Computed values

When NH3* → NH2* + H* on Mo(110) precovered with 2.7 CH2CHCH2/nm² (slab area 1.12 × 10⁻¹⁴ cm² per cell) is calculated with RPBE//rev-vdW-DF2 (remark: not checked against measurements), the ΔE of reaction with adsorbates at infinite separation is -0.82 eV.